HSE06 run on corundum (Al₂O₃), zirconium-on-aluminum substitution adjacent to a calcium-on-aluminum substitution (ZrAl–CaAl), charge -1, spin 1/2, about C3 symmetry, nucleus: Al with 6 O at 1.84 to 2.01 Å, 3.53 Å from the atom with the most spin, mean of 3 alike finished: ²⁷Al quadrupolar coupling constant = -4.83 MHz, EFG asymmetry parameter η = 0.55, site spin magnetisation (Voronoi-cell integration) = 0.001 electrons, spin-up minus spin-down p occupation in the atom's PAW sphere = 0.001 electrons
DD-PBE0 on HSE06 geometries run on wurtzite AlN, sulfur-on-nitrogen substitution adjacent to a germanium-on-aluminum substitution (SN–GeAl), charge +1, spin 1/2, about Cs symmetry, nucleus: Al with 4 N at 1.87 to 1.90 Å, 3.21 Å from the atom with the most spin, mean of 2 alike (remark: this charge is never the stable one) finished: ²⁷Al quadrupolar coupling constant = -1.80 MHz, site spin magnetisation (Voronoi-cell integration) = 0.009 electrons